amorphous In-Ga-Zn oxide (In:Ga:Zn = 10:1:1), nearest metal to an H on metal at an O vacancy holding two H (charge 0); LAK on r2SCAN geometries (remark: such values missed their lab check, which had only other elements; a learned potential made the glass); size of the quadrupole coupling C_Q of ¹¹⁵In (mean over 7 sites where that is In): 190 MHz; size of the quadrupole coupling C_Q of ¹¹⁵In (lowest of 7 sites where that is In): 76 MHz; size of the quadrupole coupling C_Q of ¹¹⁵In (highest of 7 sites where that is In): 312 MHz; scatter (1σ) of the size of the quadrupole coupling C_Q of ¹¹⁵In (over 7 sites where that is In): 87 MHz
gaseous ZnMe(OPh), name: methyl(phenoxo)zinc; ωB97M-V without VV10//ωB97X-D3(BJ); dipole moment: 2.35 D
TiN(100) (clean surface), reaction [C4H9O3P]H* + RuO4 → [C4H9O3P]ORuO2(OH)* at a full inhibitor layer of butylphosphonic acid (bound by BuPO3H2 → PC4H10O3* + ½ H2; 5.6 per nm²), surface cell area 1.78 nm², p = 10 Pa; transition-state theory on r2SCAN+rVV10 (remark: not checked against measurements; an unconfirmed saddle; its electronic state is in doubt; with estimated vibrations); log10 of the reverse rate constant in s⁻¹ (250 °C): -8.0; log10 of the reaction probability per collision (250 °C): -10.6
amorphous InGaZnO4 of low density (5.24 g/cm³), O atom (neighbours Ga at 1.89 Å (which has 4 O), Ga at 1.94 Å (4 O), Zn at 2.03 Å (4 O), Zn at 2.10 Å (5 O)), defect-free, quenched sample 2, 1 eV broadening, energy scale calibrated to ZnO's measured peak; r2SCAN with a full core hole (remark: not checked against measurements; a learned potential made the glass); peak cross-section of the O K-edge absorption (1st of 2 peaks): 1.55 Mb; peak cross-section of the O K-edge absorption (2nd of 2 peaks): 0.41 Mb
hexagonal NbN (niobium nitride) (P-6m2, No. 187), aluminum substituting for nitrogen; PBEsol on r2SCAN geometries (remark: not checked against measurements); solution energy (against bulk Al and N2): 8.84 eV
alpha-aluminum oxide, interstitial hydrogen atom paired with silicon substituting for aluminum, charge +1, spin 1/2, about C1 symmetry, nucleus: O with 4 Al at 1.84 to 1.98 Å and 1 H at 2.03 Å, 2.03 Å from the atom with the most spin; r2SCAN on HSE06 geometries (remark: this charge is never the stable one); quadrupole coupling eQVzz/h of ¹⁷O: 2.16 MHz; net spin on the atom (in its Voronoi cell): 0.050 electrons
Ru(0001)-(2×2) with 0.25 ML of O in hcp sites, F atom (in C4F5; bonded to C; F-C 1.31 Å) of reacted hexafluorobutadiene (split into F (on Ru) and C4F5 (on O and Ru)), at a coverage of 0.99/nm²; PBEsol ΔSCF on r2SCAN+rVV10 geometries (remark: its lab check passed, but had no case like this; other products may be lower); core-level F 1s binding energy (from the Fermi level, calibrated to one measured line): 686.71 eV
hydroxylated m-ZrO<sub>2</sub>(-111) slab carrying 4.5 bridging OH per nm², reaction O-H* + hexyne → O-(hexyne·H)* (hexyne = 3-hexyne), surface cell area 1.33 nm²; ωB97M-V//r2SCAN+rVV10 (remark: not checked against measurements); reaction energy (from the separated reactants to the adsorbed products, with the surface annealed): -1.09 eV